We ran rev-vdW-DF2//r2SCAN+rVV10 on the etch step (*N)2SiF2 + HF(g) → (*N)SiF3 + *NH (HF breaking the Si-N back bond; once the site has reacted with 1 HF) on amorphous Si3N4 functionalized with NH2 (4.3/nm²) and NH (4.3/nm²) (Si center, neighbors before reaction F (1.59 Å), F (1.61 Å), N (1.73 Å) and N (1.75 Å), scission of the 1.73 Å bond, 1.16 nm² cell) (remark: not checked against measurements; one patch of a glass that a learned potential made; one site of one small amorphous model; the surface is metastable, as it has a lower form) and found that its adsorption energy ΔE_ads of the unreacted species (more negative = more strongly bound) is -0.43 eV. When the etch step (*O)Si(OH)3 + H2O(g) → *OH + Si(OH)4(g) (H2O breaking the last Si-O back bond, with a neighbouring group of the surface as the proton's relay; once the site has reacted with 2 H2O) on amorphous SiO2 surface bearing 4.1 OH per square nanometer (Si site, reactant r(Si-O) = 1.62, 1.63, 1.63, 1.63 Å, rupture of the 1.63 Å bond, A_cell = 1.45 nm²) is calculated with r2SCAN+rVV10 (remark: not checked against measurements; one patch of a glass that a learned potential made; one site of one small amorphous model; the surface is metastable, as it has a lower form), the adsorption energy ΔE_ads of the unreacted species (more negative = more strongly bound) is -0.75 eV, the energy of the separated products relative to the separated reactants is 0.80 eV, the reaction energy from separated reactants to adsorbed products is -0.20 eV and the desorption energy of the gas-phase product is 0.99 eV. When the etch step (*O)(*Si)(*SiF)SiF + HF(g) → (*O)(*Si)SiF2 + *SiHF (HF breaking the Si-Si dimer bond; O inserted in one of its back bonds) on Si(100)(2×1) with two F atoms per dimer (one on each Si) (cell area 1.18 nm²) is calculated with rev-vdW-DF2//r2SCAN+rVV10 (remark: not checked against measurements), the adsorption energy ΔE_ads of the unreacted species (more negative = more strongly bound) is -0.30 eV and the reaction energy from separated reactants to product is -1.76 eV. When the reaction Ge2H6(g) → GeH3* + GeH3* (dissociative adsorption) at the two atoms of one dimer (bare Si and bare Si) on otherwise hydrogen-terminated silicon (001)-(2×1) with one germanium atom in the nearest equivalent top site not bonded to the reaction site (2.36 nm² supercell) is calculated with rev-vdW-DF2//r2SCAN+rVV10 (remark: not checked against measurements), the E_ads of the unreacted molecule (negative = bound) is -0.52 eV and the reaction energy relative to the separated reactants is -2.48 eV. We ran rev-vdW-DF2//r2SCAN+rVV10 on the etch step (*Ge)(*GeH)2GeF + HCl(g) → (*Ge)(*GeH)GeClF + *GeH2 (HCl breaking the Ge-Ge chain bond) on Ge(110), with one H on each top Ge atom (1.36 nm² cell) (remark: not checked against measurements) and found that its adsorption energy ΔE_ads of the unreacted species (more negative = more strongly bound) is -0.32 eV and its reaction energy from separated reactants to product is 0.36 eV.